DFT results

Ba2Mg3In5 [P-4m2] / DFT (r2SCAN) / energy of formation: -0.4 eV per atom
ZnBa₂AsP [Pmmn] / r2SCAN+rVV10 shifted to the HSE06 gap / theoretical onset above band gap: 0.48 eV / onset of direct absorption at 10 per μm: 1.90 eV / direct absorption at 589 nm: 13 per μm / efficiency of an ideal solar cell 0.5 μm thick by direct absorption: 14.2 %
In₂AuBaSi [I4mm] / DFT (r2SCAN) / electrons per atom (filled shells, Ba 5p): 6.0 / band centre from the Fermi level (filled shells, Ba 5p): -13.74 eV / electrons per atom (filled shells, Au 5d): 9.6 / band centre from the Fermi level (filled shells, Au 5d): -5.03 eV / electrons per atom (filled shells, In 5s): 1.3 / band centre from the Fermi level (filled shells, In 5s): -5.35 eV
Ba3Pd2Sn4 [C2/m] / DFT (r2SCAN) / plasma frequency: 2.91 eV / rms Fermi velocity: 4.55 ×10⁵ m/s / resistivity times mean free path: 30.7 ×10⁻¹⁶ Ω m² / lowest plasma frequency: 0.98 eV / highest plasma frequency: 3.83 eV / resistivity times mean free path along best axis: 16.8 ×10⁻¹⁶ Ω m²
PaCrPtO₆ [P3̄1c] / DFT (r2SCAN) / electrons per atom (filled shells, Pt 5d): 7.6 / band centre from the valence band top (filled shells, Pt 5d): -4.36 eV / electrons per atom (filled shells, Cr 3d): 4.0 / band centre from the valence band top (filled shells, Cr 3d): -1.91 eV / electrons per atom (filled shells, Pa 6d): 1.6 / band centre from the valence band top (filled shells, Pa 6d): -4.49 eV
Pt₄Mg₅Y₉ [P4/mmm] / DFT (r2SCAN) / permittivity at 633 nm (ε1): -3.4 / permittivity at 633 nm (ε2): 13
AlSc₂Ge₂ [P4/mbm] / DFT (r2SCAN) / electrons per atom (filled shells, Sc 3d): 2.0 / band centre from the Fermi level (filled shells, Sc 3d): -2.30 eV / electrons per atom (filled shells, Al 3p): 2.2 / band centre from the Fermi level (filled shells, Al 3p): -4.22 eV / electrons per atom (filled shells, Ge 4s): 1.3 / band centre from the Fermi level (filled shells, Ge 4s): -9.63 eV
TaCa₂Li₃Se₆ [C2/m] / hybrid DFT (HSE06) / theoretical least direct gap: 1.88 eV / theoretical band gap with spin-orbit coupling: 1.42 eV / theoretical least direct gap with spin-orbit coupling: 1.66 eV
NiZnNa₂F₆ [P2₁/c] / r2SCAN+U / theoretical band gap: 4.9 eV
La5Si3P [P63/mcm] / DFT (r2SCAN) / colour CIELAB (L*): 73 / colour CIELAB (a*): -2 / colour CIELAB (b*): 1 / colour CIELAB (C*): 2
SnV₄SiC₂ [P6̄m2] / DFT (r2SCAN) / magnetisation: 0.077 T / spin polarisation at Fermi level: 28 %
SnZnTi [Amm2] / DFT (r2SCAN) / states at the Fermi level: 0.47 per eV per atom